DFT results

Al7BN8 [Cm], Au substituting for Al (AuAl), ordered compound, not a random alloy, Wyckoff site 4b, 4 × N at d_avg = 1.90 Å
functional: r²SCAN with HSE06 band edges
remark: a charge may not be stable; such peaks were too low in GaN
peak photon energy emitted if hole capture by the -2 charge state is radiative: 1.96 eV